Computed values

AcAsS (C2/m) by r²SCAN (remark: another defect is cheaper) → energy of the cheapest swap of two unlike atoms 4.98 eV
CoIr₂ (Immm) by r²SCAN → energy of the cheapest swap of two unlike atoms 0.06 eV
SmRuGe (P4/nmm), elements: metals by r²SCAN → energy of the cheapest swap of two unlike atoms 3.34 eV
YNiPt₂ (P6₃/mmc), elements: metals by r²SCAN → energy of the cheapest swap of two unlike atoms 0.49 eV
Ir2Si3S3 (R-3), elements: metals by r2SCAN+rVV10 → energy of the cheapest swap of two unlike atoms 4.23 eV
RaMg₂As₂ (P3̄m1), elements: metals by r²SCAN → energy of the cheapest swap of two unlike atoms 3.33 eV
ThAgAsO (P4/nmm), elements: metals by r²SCAN → energy of the cheapest swap of two unlike atoms 3.44 eV
Zn₂TeS (Cm) by r²SCAN → energy of the cheapest swap of two unlike atoms 4.51 eV
Cd₂TeSe (R3m), elements: metals by r²SCAN → energy of the cheapest swap of two unlike atoms 4.02 eV
stannite-type CuZn₂GaSe₄ by HSE → energy of the cheapest swap of two unlike atoms 0.27 eV
RbTaTeO₆ (Imma), elements: metals by r²SCAN → energy of the cheapest swap of two unlike atoms 0.15 eV
breithauptite (NiSb) (P6₃/mmc), elements: metals by r²SCAN (remark: another defect is cheaper) → energy of the cheapest swap of two unlike atoms 4.63 eV